Simulation summary

Calculations on AbC CaB-stacked PtSSe on PtSe2, with PtSSe ordered S-Pt-Se from the bottom (site order bottom to top, uppercase = anion, coherently strained layers) with HSE06-D3(BJ) on r2SCAN+rVV10 geometries (remark: not checked against measurements; sensitive to the layer spacing, which this method didn't relax) yield a relative stacking energy (AbC AbC taken as zero) of 234.73 meV per unit cell.
With LDA, we obtain for a SnSSe/ZrS2 van der Waals bilayer midway between AbC AbC and AbC BcA stacking, upper SnSSe layer with Se facing ZrS2, S facing vacuum and Sn in between (site order bottom to top, uppercase = anion, coherently strained layers) (remark: not checked against measurements) a relative stacking energy (AbC AbC taken as zero) of 22.98 meV per unit cell, a d_int (distance between the layers' facing atomic planes) of 2.976 Å and a potential step (top vacuum minus bottom vacuum) of -232.9 mV.
With r2SCAN+rVV10, we obtain for a SnSSe monolayer (Se-Sn-S from the bottom) on ZrSe2, the upper layer displaced by 1/6 of the long diagonal of the cell relative to AbC CaB stacking (sites lettered from the bottom, anions upper-case, strained to a shared lattice, AbC AbC at 1/3) (remark: not checked against measurements) a relative stacking energy (AbC AbC taken as zero) of 51.06 meV per unit cell, a d_int (distance between the layers' facing atomic planes) of 3.485 Å and a potential step (top vacuum minus bottom vacuum) of -220.7 mV.
With r2SCAN+rVV10, we obtain for a parallel bilayer of CdI2-type ZnI2 with its upper layer shifted 7/12 of the cell's long diagonal from AbC CaB stacking (sites lettered from the bottom, anions in capitals, AbC AbC is at 1/3) (remark: not checked against measurements) a relative stacking energy (AbC AbC taken as zero) of 10.19 meV per unit cell and a d_int (distance between the layers' facing atomic planes) of 3.655 Å.
With r2SCAN+rVV10, we obtain for a parallel bilayer of CdI2-type ZnCl2 on HfS2 midway between AbC AbC and AbC BcA stacking (site order bottom to top, uppercase = anion, coherently strained layers) (remark: not checked against measurements) a relative stacking energy (AbC AbC taken as zero) of 14.68 meV per unit cell, a d_int (distance between the layers' facing atomic planes) of 3.195 Å and a potential step (top vacuum minus bottom vacuum) of 67.6 mV.